Calculated properties

ωB97M-V/SMD//B3LYP-D4 with no outer waters predicts that [Pt(OH)$_{3}$(H$_{2}$O)]⁻(aq) (sq. planar, 2S + 1 = 1) has a smallest Pt–O(hydroxide) Wiberg bond index (WBI) of 0.43, a maximum Pt–OH Wiberg bond index of 0.53 and a platinum–water Wiberg bond order (WBO) of 0.26.